formula; symmetry; case; theory; result
Pd₁₀CdGaAs₂; Pmmm; (100)-plane biaxial strain: -0.5%; r2SCAN; "longest distance from Cd to its first shell of neighbours 2.887 Å; strain normal to the (100) plane 0.624 %"
Ca₂Cd₃Cu₂; C2/m; (001)-plane biaxial strain: -1.6%; r2SCAN; "longest distance from Cd to its first shell of neighbours 3.374 Å; strain normal to the (001) plane 1.590 %"